Computed values

Formula, Space group, Case, Functional, Remark, Formation enthalpy [eV]
tetragonal VPt12Au3 intermetallic, "P4/mmm, No. 123", "neutral v_Pt center (site 2 of 5), 32-atom simulation cell, with respect to the elemental phases", HSE06, doubtful: it includes the strain energy of another functional's geometry, 0.84
VSe2H, -, "neutral v_H center in a sheet, 48-atom simulation cell, with respect to the elemental phases", PET-OMat-S (machine-learned potential), -, -0.25
HfTi2O6, P1, "neutral Li interstitial, 36-atom cell, from the pure elements", r²SCAN, -, -2.32
cubic PtZn3 intermetallic, "Pm-3m, No. 221", "neutral V_Pt center, 32-site supercell, μ_Zn at the Zn-rich limit", optB86b-vdW, doubtful: it includes the strain energy of another functional's geometry, 0.21
tetragonal ordered Cd0.125Hg0.75Zn0.125Se, "P-42m, No. 111", "neutral Hg_Se center (next to 3 Hg and 1 Zn), 32-atom simulation cell, with respect to the elemental phases", optB88-vdW, doubtful: it includes the strain energy of another functional's geometry, 1.36
tetragonal Ca3Cu2O4Br2, "I4/mmm, No. 139", "neutral Ca_i center, 33-atom simulation cell, with respect to the elemental phases", r²SCAN, doubtful: it includes the strain energy of another functional's geometry, 0.03
cubic sodium barium iridium hydride NaBaIrH6, "F-43m, No. 216", "neutral V_Ba center, 72-atom simulation cell, with respect to the elemental phases", SCAN+rVV10, doubtful: it includes the strain energy of another functional's geometry, 8.86
triclinic ordered Hg0.5Zn0.5Te, "P1, No. 1", "neutral V_Hg center (site 2 of 3), 24-atom simulation cell, with respect to the elemental phases", r²SCAN+SOC, doubtful: it includes the strain energy of another functional's geometry, 1.42
Hf3Zr2C2N3, I4mm, "neutral N vacancy (site 3 of 3), 50-atom cell, from the pure elements", r²SCAN+SOC, doubtful: it includes the strain energy of another functional's geometry, 3.64
LaCu2GaSn, P4/nmm, "neutral Ga-on-Sn antisite, 30-atom cell, from the pure elements", PBEsol, -, 0.15
rhombohedral ordered Zr0.4Ti0.6C, "R-3m, No. 166", "neutral V_C center (site 3 of 3), 40-atom simulation cell, with respect to the elemental phases", r²SCAN, -, 1.13
orthorhombic SrInSn4 intermetallic, "Immm, No. 71", "neutral V_Sr center, 24-atom simulation cell, with respect to the elemental phases", HSE06, doubtful: it includes the strain energy of another functional's geometry, 2.83
tetragonal copper oxide CuO, "P4_2/mmc, No. 131", "neutral V_Cu center, +1.5% biaxial (001) strain, 32-atom supercell, Cu-rich conditions", WC, doubtful: it includes the strain energy of another functional's geometry, 1.83
hexagonal vanadium rhodium carbide V2RhC, "P6_3/mmc, No. 194", "neutral v_V center, 32-atom simulation cell, with respect to the elemental phases", PBEsol, -, 4.06
NaTi5Se8, C2/m, "neutral Se interstitial, 28-atom cell, from the pure elements", LDA, doubtful: it includes the strain energy of another functional's geometry, 0.57
In2AlBSb4, P1, "neutral B vacancy, 32-atom cell, from the pure elements", r²SCAN, -, -1.16